DFT results

Q: What does PET-OMAD-S (machine-learned potential) give for In<sub>10</sub>N<sub>2</sub>As<sub>5</sub>PSb<sub>2</sub> in Pm?
A: The transverse speed of sound in a polycrystal is 1.891 km/s and the elastic Debye temperature is 212.6 K.

Q: What does BEEF-vdW give for the SrAuAs (100) surface in I4<sub>1</sub>md (8.8 Å film)?
A: The density of states within about 0.2 eV of the Fermi level is 0.341 states/eV per atom.

Task: estimate the BLYP result for Co2AgAl2 in R3m.
Answer: density of states within about 0.4 eV of the Fermi level 0.880 states/eV per atom, spin polarisation near the Fermi level -40.15 % and largest spin moment on one atom 1.093 μB

Task: estimate the rev-vdW-DF2 result for AuFeF6 in P-1.
Answer: density of states within about 0.4 eV of the Fermi level 0.346 states/eV per atom, spin polarisation near the Fermi level -11.71 % and largest spin moment on one atom 3.443 μB

Q: What does sX-LDA give for a sheet of Bi2S2Te in R3m (1 layer) (remark: doubtful)?
A: The ionization potential is 6.76 eV.

Task: estimate the rMS-RPBEl result for S-site As (site 5 of 6) in VWS3Te in P3m1 (1 out of 18).
Answer: density of states within about 0.4 eV of the Fermi level 0.296 states/eV per atom, spin polarisation near the Fermi level -15.13 %, net spin moment of the cell 2.768 μB and largest spin moment on one atom 0.895 μB

Q: What does HSE06 give for the Ca<sub>2</sub>AlSi (010) surface in Amm2 (15.5 Å film) (remark: doubtful: it includes the strain energy of another functional's geometry)?
A: The surface energy is 0.94 J/m2.

Q: What does HSE06 give for the ScAsSe (001) surface in Pnma (13.6 Å film)?
A: The surface energy is 0.65 J/m2.

Task: estimate the PBEsol result for Cu3AgPb2Te6 in P1.
Answer: formation energy -0.03 eV/atom

Q: What does HISS give for Pb substituting for Ti in TiAl3N4 in I4/mmm (20% Pb)?
A: The density of states within about 0.4 eV of the Fermi level is 0.117 states/eV per atom.

Task: estimate the PET-MAD-S 1.6 (machine-learned potential) result for InGa<sub>4</sub>AlAs<sub>6</sub> in P3.
Answer: volume 23.7 Å³/atom

Task: estimate the r2SCAN+D3(BJ) result for C substituting for O (site 8 of 8) in SiO2 in C2/m (1 in 24).
Answer: calculated widest gap near the Fermi level 3.167 eV and calculated gap between filled and empty levels 3.167 eV
When undoped SiO2 (amorphous) is measured, the band gap is 8.8 eV (photoconductivity threshold taken as the gap).